clean bixbyite In2O3(111) surface, etch step CH2F2(g) → CH2F (on 1 O) + F (on 2 In) (CH2F2 breaking its C-F bond), 1.78 nm² slab model / transition-state theory on rev-vdW-DF2//r2SCAN+rVV10 (remark: not checked against measurements) / log10 of the elementary-step rate per free surface site in s⁻¹ from the gas at p = 1 Torr and T = 25 °C -15.4 / log10 of the elementary-step rate per free surface site in s⁻¹ from the gas at p = 1 Torr and T = 250 °C -7.8 / log10 of the elementary-step rate per free surface site in s⁻¹ from the gas at p = 1 Torr and T = 600 °C -3.6 / decadic logarithm of the barrier-crossing rate constant in s⁻¹ from the adsorbed state at 25 °C -13.1 / decadic logarithm of the barrier-crossing rate constant in s⁻¹ from the adsorbed state at 250 °C -1.9 / decadic logarithm of the barrier-crossing rate constant in s⁻¹ from the adsorbed state at 600 °C 4.0
4H-SiC, vacancy–Al defect pair (V_C–Al_Si), C at the h site, Si at the k site, total moment 0 μB for q = +1 and 1 μB for q = 0, metastable geometry for q = +1 / DFT-HSE06 / charge-state transition level (+1/0) referenced to the VBM 1.95 eV / charge-state transition level (+1/0) under the CBM 1.19 eV
otherwise clean Ge(001)-2×1, reaction I* + H* → HI(g) (recombinative desorption) at the two atoms of one dimer (Ge-I and Ge-H), 2.56 nm² cell / r2SCAN+rVV10 / ZPE contribution to the reaction energy, taken to the separated products -0.08 eV
iPrOH adsorbed on bare β-Si3N4(0001), undissociated, 0.67 molecules/nm² / r2SCAN+rVV10 (remark: the surface is metastable, as it has a lower form; at best metastable, as a reacted form is lower in r2SCAN+rVV10) / closest bonding distance of adsorbate H to surface Si 1.90 Å / shortest H···N hydrogen-bond distance (adsorbate O-H donor) 1.90 Å / largest-magnitude change in C-H bond length on adsorption (signed) 0.038 Å / largest-magnitude change in C-O bond length on adsorption (signed) -0.021 Å / largest change in d(C–C) from the free to the adsorbed molecule 0.020 Å
HI* → H* + I* on CH2CHCH2-precovered Ir(111) (2.9 CH2CHCH2/nm²), lateral cell area: 1.03 nm² / optB88-vdW//rev-vdW-DF2 (remark: not checked against measurements; an adsorbed state may be short-lived) / reaction energy with each species adsorbed separately -1.45 eV
amorphous indium gallium zinc oxide with an atomic ratio of In:Ga:Zn = 1:3:6, H atom (neighbours Zn at 1.62 Å (which has 3 O), Zn at 1.73 Å (3 O); nearest O at 2.59 and 2.76 Å) at an O vacancy holding one H (charge -1; as H on metal; the missing O was bonded to 1 Ga and 3 Zn; nearest metals Zn at 1.9 Å, Zn at 2.0 Å, Ga at 2.1 Å, Zn at 2.7 Å and Ga at 2.8 Å) / DFT-r2SCAN (remark: such values missed their lab check, which had only other elements; a learned potential made the glass; metals trap two of the electrons, and in HSE06 such forms are almost never as stable as charge +1) / electric quadrupole coupling constant C_Q of the ²H nucleus 0.052 MHz / ηQ 0.75
oxidative addition reaction RhCl(PF3) + H2S → RhH(SH)Cl(PF3) in the gas phase / ωB97X-D3(BJ) / triplet-path activation entropy from the free reactants (298 K, 1 bar) -134.3 J/(mol K) / ΔZPE‡ relative to separated reactants (triplet path) -1.4 kJ mol⁻¹
crystalline Al2O3 in R-3c, etch reaction 1/2 Al2O3(s) + 3 HCl(g) + N2H4(g) → AlCl3(N2H4)(g) + 1.5 H2O(g) / rev-vdW-DF2//r2SCAN+rVV10 (remark: only r2SCAN+rVV10 has a lab check's verdict) / overall reaction energy, normalised to the number of atoms removed -0.29 eV
single Bi adatom on clean GaAs(110) / HSE06+D3(BJ)//r2SCAN+rVV10 (remark: the same calculation in r2SCAN+rVV10 missed its lab check on metal adatoms) / ΔE_ads from the free atom (negative = exothermic) -2.027 eV
Au/Ni(111) (single adatom, 1.5% biaxial compression) / transition-state theory on r2SCAN+rVV10 with RPBE's prefactor (remark: not checked against measurements) / single-path hopping rate in the most favorable direction at 25 °C 3.3e+10 s⁻¹
reaction Al(CH3)2Cl* → Al(CH3)Cl* + CH3* on Al/Sc-terminated Al3Sc(111) precovered with 2.5 (MeCp) per nm², lateral cell area: 2.03 nm² / harmonic transition-state theory on rev-vdW-DF2 (remark: this method missed its lab check on clean surfaces' barriers; the surface itself rearranges; the layer rearranges into a higher form than its reference, and a lower one may exist; may include a further rebuilding of the surface; may be too fast, as any rise to the separated fragments isn't counted) / log10 of the forward rate constant in s⁻¹ at 200 °C 6.3 / log10 of the forward rate constant in s⁻¹ at 300 °C 7.3 / log10 of the forward rate constant in s⁻¹ at 400 °C 8.1
TiSi2 in Fddd, interstitial Ir / optB86b-vdW on r2SCAN geometries (remark: not checked against measurements) / Ir defect formation energy (reference: elemental bulk Ir) 1.69 eV
gaseous InCl2(NiPr2), name: dichloro(diisopropylamido)indium / binary-encounter-Bethe (BEB) theory on Hartree-Fock orbitals with an ωB97M-V threshold (remark: this method missed its lab check) / maximum total electron ionization cross section σ_max 26.9 Å²
amorphous In-Zn-O with In:Zn = 1:5, In atom (bonded to 4 O; to 5 O without the defect; 2.63 Å from the defect) at an O vacancy (charge 0; the missing O was bonded to 1 In and 3 Zn; nearest metals Zn at 1.3 Å, Zn at 1.5 Å, Zn at 2.1 Å, In at 2.6 Å and In at 3.4 Å) / LAK on r2SCAN geometries (remark: such values missed their lab check, which had only other elements; a learned potential made the glass; includes a lasting rearrangement of the glass; the sign means little, as η is near 1) / ¹¹⁵In NQCC (C_Q) -248 MHz
chd adsorbed on Rh(111) precovered with 2.5 Me-amd per nm², 1.57 nm² cell, Me-amd: N,N'-dimethylacetamidinate, chd: 1,3-cyclohexadiene / rev-vdW-DF2 (remark: this method missed its lab check on clean surfaces; the clean surface's cell may differ in width) / shift in adsorption energy vs. the clean surface (positive if weaker) 0.68 eV
MgO(111) with a bridging OH density of 13.1 nm⁻², band of the rock of CH3 bonded to N (mixed with the antisymmetric N-C stretch of CH3 bonded to N; the 3rd highest in wavenumber of 3 such; 6 modes per cell) at the reacting site after the step O-H* + Hf(NMe2)4 → O-Hf(NMe2)3* + HNMe2, A_cell = 0.9 nm² / r2SCAN+rVV10 (remark: not checked against measurements; the product may have lower forms) / IR intensity per cell from the dynamic dipole normal to the surface 0.6 km/mol
SiO2 on the (0001) and (000-1) surfaces of 4H-SiC, C atom (bonded to 3 Si at 1.77 to 1.78 Å; 2.1 Å from the defect's centre; 5.7 Å into the 4H-SiC from the interface at the C face (000-1) of 4H-SiC) (the higher in binding energy of 2 such) at a Si vacancy (charge -3; spin moment 1 μB; 6.4 Å into the 4H-SiC from the interface at the C face (000-1) of 4H-SiC) in a stack / r2SCAN ΔSCF on HSE06 geometries (remark: atoms' shifts narrowly missed their lab check; one small model of the interface; the mean of any spin-split line) / ΔBE (C 1s, same atom, with defect minus without) -3.04 eV
GaN, substitutional B impurity at the Ga site (B_Ga) / DD-RSH-CAM / 0–0 transition energy for electron capture starting from charge state +1 2.89 eV / lattice relaxation energy for electron capture by the +1 charge state 1.24 eV / mean phonon energy Eph for capture of an electron by the +1 charge state 46 meV / lower bound on the electron–phonon coupling strength (Huang–Rhys S) for electron capture at defect charge +1 27.1 / classical barrier for nonradiative electron capture in the +1 charge state 0.55 eV / luminescence peak if a centre of charge +1 captures an electron radiatively 1.65 eV
the gas-phase ligand exchange WOF4 + In(CH3)3 → WO(CH3)F3 + In(CH3)2F / ωB97M-V//ωB97X-D3(BJ) (remark: not checked against measurements) / TS enthalpy at 298 K relative to separated reactants (singlet pathway, step 1 of 2) -32.6 kJ mol⁻¹
RuO4 adsorption complex on an isolated two-dimensional WS2 single layer, undissociated, 0.72 molecules/nm² / RPBE-D3//r2SCAN+rVV10 (remark: not checked against measurements) / energy of adsorption, negative when adsorption is favorable -0.47 eV
tetragonal SrTiO3 in I4/mcm, Os on Ti's site, net spin 3 μB at charge +1 and 2 μB at charge 0 / HISS (remark: depends on the cell's size; may include a distortion of the host itself; such values missed their lab check) / vertical emission energy for radiative capture of an electron by the defect in charge state +1 0.08 eV / vertical photoionisation energy for electron release from charge state 0 2.00 eV / vertical luminescence energy for valence-band hole capture, initial defect charge 0 2.05 eV / vertical hole photoionization energy of the defect in charge state +1 3.98 eV
TiC in Fm-3m, P at a vacancy trap on the Ti sublattice, P in 4-fold C coordination, displaced host C, vacancy-formation cost included, P sourced from PH3 → H2 release, removed Ti to elemental Ti / PBEsol on rescaled r2SCAN geometries (remark: not checked against measurements) / heat of solution without zero-point correction 4.58 eV / solution energy E_sol with r²SCAN ZPE 4.44 eV
(0001)-oriented LaF3 surface, ligand transfer F* + GeCl4 → Cl* + GeFCl3, which hands Cl to a top La atom (originally bonded to 9 F), A = 1.33 nm² per surface cell / r2SCAN+rVV10 (remark: other bonds change too) / length of the Cl–La bond formed in the reaction, in the product geometry 2.92 Å
amorphous indium gallium zinc oxide with an atomic ratio of In:Ga:Zn = 3:2:1, Ga atom (bonded to 4 O at 1.80 to 1.88 Å), non-defective cell, melt-quench realization 6 / DFT-r2SCAN (remark: such values missed their lab check; a learned potential made the glass) / C_Q (e²qQ/h) of ⁷¹Ga -18.4 MHz / ηQ 0.76